First-principles data

According to WC, Mg4SnGe (space group P4/mmm) (remark: doubtful: it includes the strain energy of another functional's geometry) has an enthalpy of mixing ΔH_mix from the Fm-3m end members Mg2Ge and Mg2Sn of 14.82 meV per atom.